Simulation summary

Within r2SCAN+rVV10, the band of the O-H stretch of hydrogen-bonded OH bonded to Si (one mode per cell) at the reacting site before the step O-HfCl3* + NH3 → O-HfCl2(NH2)* + HCl (earlier: HfCl4 binds at O-H and loses Cl as HCl) on hydroxylated α-cristobalite SiO2(101) (single silanols, 4.9 OH/nm²) (1.6 nm² cell) (remark: not checked against measurements) is found to have an infrared band strength per cell for out-of-plane polarisation of 110 km/mol.